| Compound | Space group | Case | Theory | Result |
|---|---|---|---|---|
| ScAl3(BO3)4 | R32 | temperature: 300 | Boltzmann equation in r2SCAN | Tr(κ_L)/3 (r2SCAN, T = 300 K) 9.6 W/(m K); minimum principal component of κ_ph(300 K) from the BTE at the r²SCAN level 8.62 W/(m K); κ_L anisotropy (max/min) at 300 K from the r²SCAN phonon BTE 1.34; mean ratio of phonon line width to phonon frequency at 300 K (DFT-BTE, r2SCAN) 1.2 %; r2SCAN BTE coherent share of κ_lat at 300 K 8 % |
| Ga3Si5P2 | Pmma | - | PBEsol | theoretical density 3.35 g cm⁻³; density of states at the Fermi level 0.09 per eV per atom |
| K3Na3As2 | P21/m | temperature: 300 | Boltzmann equation in PET-MAD, on a structure that the potential relaxed and DFT didn't | coherence fraction κ_C/κ_L at 300 K (MLIP, BTE) 42 %; fraction of the scattering of heat-carrying phonons arising from four-phonon (4ph) processes at 300 K in a Boltzmann transport calculation with a machine learning interatomic potential (MLIP) 13 %; phonon MFP at 50% of cumulative κ_L at 300 K from the Boltzmann transport equation with an MLIP 6.0 nm |
| HfTiRu2 | R-3m | - | r2SCAN | magnetization M 0.00 Bohr magnetons per atom |
| RbInSiO4 | Pna21 | gap: HSE06, wavelength: 589, thickness: 500 | r2SCAN+rVV10 with independent particles and HSE06's gap, at long wavelengths | static refractive index in the independent-particle approximation 1.64; zero-frequency birefringence at the independent-particle level 0.018 |
| Sr2Hg2PbBi | P3m1 | - | HSE06 | formation energy from the elements -0.56 eV/atom |
| Ba3ZnS4 | Cmc21 | - | r2SCAN | magnetization M 0.00 Bohr magnetons per atom |
| DyZnSn | P63/mmc | - | a learned potential, Reuss's bound at 300 K, on a structure that the potential relaxed and DFT didn't | MLFF Reuss bound on the bulk modulus at T = 300 K 67.8 GPa |